{"compound": "ScGaAlN3", "space_group": "Imm2", "system": "(010) surface, 8.8 Å film", "method": "HSE06", "VBM depth below vacuum [eV]": 5.11}
{"compound": "(11-20)-oriented wurtzite BeTe surface", "system": "16.0 Å thick", "method": "PBE", "VBM depth below vacuum [eV]": 5.22}
{"compound": "(0 1 0)-oriented orthorhombic HfZrO4 surface", "space_group": "Pmmn, #59", "system": "3.6 Å thick", "method": "PBEsol", "VBM depth below vacuum [eV]": 6.17}
{"compound": "(0 1 0)-oriented orthorhombic MgSiN2 surface", "system": "6.5 Å thick", "method": "PBE", "VBM depth below vacuum [eV]": 5.39}